formula	system	functional	remark	¹⁷O isotropic hyperfine coupling constant [MHz]	¹⁷O hyperfine coupling Axx (smallest-magnitude principal value) [MHz]	principal value of A(¹⁷O) with the second-largest magnitude [MHz]	¹⁷O hyperfine coupling Azz (largest-magnitude principal value) [MHz]
amorphous InGaZnO4 cooled from the melt at 3 K/ps	O atom (neighbours Ga at 1.87 Å (which has 4 O), Ga at 1.98 Å (5 O), In at 2.16 Å (5 O); 2.53 Å from the defect) at interstitial H (charge 0; as H on metal; nearest metals In at 2.0 Å, Ga at 2.1 Å, Ga at 2.7 Å, Ga at 2.7 Å and In at 2.8 Å)	r2SCAN	a learned potential made the glass; the structure isn't a minimum in HSE06; this form is never the stable one in HSE06	-10.4	4.8	5.2	-41.2